{"formula": "monoclinic hafnium oxide", "case": "As atom occupying a Hf lattice site (As(Hf)), charge 0, spin 1/2, about C1 symmetry, nucleus: O with 3 Hf at 2.13 to 2.23 Å and 1 As at 2.28 Å, 2.28 Å from the atom with the most spin", "xc": "HSE06", "remark": "this charge is never the stable one", "principal ¹⁷O hyperfine value (smallest in size) [MHz]": -21.3, "principal ¹⁷O hyperfine value (middle in size) [MHz]": -21.5, "principal ¹⁷O hyperfine value (largest in size) [MHz]": -83.3, "core-polarization part of the isotropic ¹⁷O hyperfine coupling [MHz]": 17.1}
{"formula": "low quartz (silica)", "case": "Cu–C defect pair (Cu(i)–C(Si)), charge 0, spin 1/2, about C2 symmetry, nucleus: O with 1 C at 1.28 Å and 1 Si at 1.67 Å, 2.82 Å from the atom with the most spin, mean of 2 alike", "xc": "HSE06", "principal ¹⁷O hyperfine value (smallest in size) [MHz]": -5.91, "principal ¹⁷O hyperfine value (middle in size) [MHz]": -9.19, "principal ¹⁷O hyperfine value (largest in size) [MHz]": -23.9, "core-polarization part of the isotropic ¹⁷O hyperfine coupling [MHz]": 2.44}